Q: What does r2SCAN give for a (110) slab of cubic aluminum phosphide (slab thickness = 13.5 Å)?
A: The valence band maximum below the vacuum level is 6.0 eV.

Task: estimate the PBE+D3(BJ) result for Sc substituting for Ti in TiMoS4 (P-6m2) (1 in 4).
Answer: electronic density of states near the Fermi level (within about 0.4 eV) 0.173 states/eV per atom

Q: What does PBE give for the (100) surface of IrO2 (P42/mnm) (4.5 Å film)?
A: The work function Φ is 6.0 eV.

Q: What does r2SCAN give for a (0001) film of ScCd3 (about 10 Å thick) (remark: doubtful)?
A: The electronic density of states near the Fermi level (within about 0.2 eV) is 0.571 states/eV per atom.

Task: estimate the B3LYP result for ZrSiGeO6 (P2, #3).
Answer: computed electronic band gap 6.4 eV

Task: estimate the PBEsol result for a (11-20) slab of L11 CoPt (slab thickness = 8.0 Å).
Answer: E_surf 2.4 J/m²

Task: estimate the r2SCAN result for the (11-20) surface of YLuO3 (P3m1) (3.6 Å film).
Answer: EA 1.7 eV

Task: estimate the SevenNet-0 (machine-learned potential) result for a neutral O vacancy in MgO (Fm-3m) (54-atom cell, Mg-rich).
Answer: defect formation energy 2.0 eV

Q: What does PBEsol give for a neutral Ga interstitial in In2GaAlP4 (P3m1) (32-atom cell)?
A: The maximum host-atom displacement is 2.778 Å.

Q: What does SCAN give for YAuSn (P6_3mc, #186)?
A: The electronic density of states near the Fermi level (within about 0.4 eV) is 0.211 states/eV per atom.

Task: estimate the rVV10 result for a Hf_i^{×} center in HfTiSe4 (P-3m1, #164) (24-atom supercell, referenced to the pure elements) (remark: doubtful: it includes the strain energy of another functional's geometry).
Answer: defect formation energy -1.0 eV

Task: estimate the PBE+D3 result for Ge3Si2C (Imm2, #44) (remark: without LO-TO splitting).
Answer: top zone-centre optical mode 539 1/cm